Calculated properties

compound & symmetry & system & theory & remark & result \\
\hline
MnFeCo4Ni4 & Pmm2 & - & PBEsol & doubtful & density 9.257 g/cm³; mean distance to the nearest neighbour 2.425 Å; lattice constant a 2.431 Å; lattice constant b 3.520 Å; lattice constant c 12.18 Å; mean distance from Fe to its 12 nearest neighbours 2.457 Å \\
Y2TaPt4Ge3 & C222, No. 21 & Au(Pt) (site 3 of 3), 1 in 12 & r2SCAN & - & substitution energy 1.51 eV \\
(10-10)-oriented Au5Al surface & P-62m, No. 189 & 12.9 Å film & PBEsol & doubtful & work function 5.05 eV \\
Ti6Fe2CoIr3 & I4mm, No. 107 & - & r²SCAN+rVV10 & - & density of states within about 0.4 eV of the Fermi level 0.610 states/eV per atom; spin polarisation near the Fermi level 35.70 %; largest spin moment on one atom 1.792 μB \\
Ti3Ag3Au & Cmcm, No. 63 & - & r2SCAN & doubtful: the cells may be in different spin or electronic states, so their differences needn't come from the stated change & spin polarisation near the Fermi level 12.55 %; largest spin moment on one atom 0.627 μB; energy of mixing from Ti3Au4 and Ti3Ag4 in the I4/mmm structure -11.44 meV/atom \\
InSnBi & P3m1, No. 156 & - & SevenNet-l3i5 (machine-learned potential) & - & energy of formation 0.05 eV/atom \\
Si2GeSn & I2_12_12_1, No. 24 & neutral Si(Ge), 32-atom cell, from the pure elements & SCAN+rVV10 & doubtful: it includes the strain energy of another functional's geometry & defect formation energy 0.13 eV \\
LaFI2 & P63/mmc & sheet, 1 layer & TPSS & doubtful: it includes the strain energy of another functional's geometry & energy of formation -2.55 eV/atom \\
LaRuNAs & P4/nmm & - & PET-OMat-S (machine-learned potential) & - & bulk modulus 139 GPa \\
TaMoS4 & Amm2, No. 38 & - & rev-vdW-DF2 & - & density of states within about 0.4 eV of the Fermi level 0.352 states/eV per atom \\
Cs5AuO2Se & P4/mmm, No. 123 & neutral Se(Au), 36-atom cell & DD-r²SCANH & doubtful: differences from other cells or methods may come from unequal k-meshes, smearings or other settings & calculated widest gap near the Fermi level 2.416 eV; calculated gap between filled and empty levels 2.416 eV \\
Zr2Ir3In2 & R-3m, No. 166 & - & PBEsol & - & elastic constant C33 234.5 GPa; elastic constant C44 46.36 GPa; Poisson's ratio (Hill average) 0.353 \\
CaSn2 & R-3m, No. 166 & Cd(Sn) (6-fold site), 1 in 16 & r2SCAN & - & substitution energy 0.25 eV \\
Cr2FeAl & F-43m & (110) surface, 8.0 Å film & WC & doubtful: it includes the strain energy of another functional's geometry & surface energy 2.56 J/m2 \\
VCrGe2O8 & Imm2, No. 44 & - & LDA & - & net moment 0.25 μB/atom \\
(001)-oriented KLiCu2Cl4 surface & I222, No. 23 & 4.0 Å film & LDA & - & surface energy 0.20 J/m2 \\
CuIrS2 & P2_1/m, No. 11 & Ti(Ir), 1 in 8 & SevenNet-0 (machine-learned potential) & - & substitution energy -2.40 eV \\
Pb8Sn2Se5Te5 & P1 & Cl substituting for Se (site 3 of 5), 1 in 10 & PBEsol & - & lattice constant a 4.458 Å; lattice constant b 7.621 Å; lattice constant c 18.11 Å; mean distance from the doped site to its 6 nearest neighbours 3.157 Å; change in volume per atom 0.290 % \\
Ta5W4Al & P4/mmm, No. 123 & - & r²SCAN+SOC & doubtful: it includes the strain energy of another functional's geometry & energy of formation -0.13 eV/atom \\
(100)-oriented Ni8Cu3 surface & C2/m, No. 12 & 7.5 Å film & PBEsol & - & net moment 0.43 μB/atom \\
(110)-oriented Sr2Ru3O8 surface & C2/m, No. 12 & 10.8 Å film & r2SCAN & - & largest spin moment on one atom 1.276 μB \\
CoGe2 & - & film, in (100) orientation,, about 7 Å thick, with Ni for the outermost Co & PBEsol & - & work function 4.73 eV \\
NbGa5Se9 & P1, No. 1 & far pair & HSE06 & - & lattice constant a 8.893 Å; lattice constant b 8.872 Å; lattice constant c 11.06 Å; shortest distance between the two Nb atoms 6.712 Å \\
Ca3IrSn3 & P-1, No. 2 & neutral N(i), 28-atom cell & HSEsol & - & density of states within about 0.4 eV of the Fermi level 0.340 states/eV per atom \\
graphite (C) & P63/mmc & S substituting for C (site 1 of 2), 1 in 48 & rVV10 & doubtful: the cell's symmetry or starting geometry may have kept it from a lower structure & substitution energy 5.38 eV \\
Sc4O & C2/c, No. 15 & Mo(Sc) (14-fold site), 1 in 24 & r²SCAN+rVV10 & - & density of states within about 0.4 eV of the Fermi level 0.739 states/eV per atom; spin polarisation near the Fermi level -25.22 %; net spin moment of the cell 12.24 μB; largest spin moment on one atom 0.509 μB \\
Y2Sc3AlN6 & Pm, No. 6 & - & HSE06 & - & calculated widest gap near the Fermi level 1.104 eV; calculated gap between filled and empty levels 1.104 eV \\
(11-20)-oriented Np2NSb surface & R-3m, No. 166 & 5.0 Å film & LDA & - & density of states within about 0.2 eV of the Fermi level 3.695 states/eV per atom; spin polarisation near the Fermi level 74.69 % \\
TaMo & P4/nmm, No. 129 & neutral Mo(Ta) (next to 5 Mo and 9 Ta), 32-atom cell & r²SCAN+rVV10 & - & density of states within about 0.4 eV of the Fermi level 0.641 states/eV per atom \\
AuIn & P2_1/m, No. 11 & neutral V(Au), 24-atom cell & PBEsol & doubtful: it relaxed to a cell whose proportions differ from the given one's by over 8% & density of states within about 0.4 eV of the Fermi level 0.320 states/eV per atom \\
YCuP & - & (11-20) film, about 8 Å thick (on the ordered crystal's own axes), with Co for the outermost Cu & HSE06 & - & density of states within about 0.2 eV of the Fermi level 0.238 states/eV per atom; spin polarisation near the Fermi level -31.53 %; largest spin moment on one atom 1.694 μB \\
Ta2WMoO11 & R3m, No. 160 & ultrathin sheet, 1 layer & HSE06 & - & calculated smallest direct gap 4.313 eV \\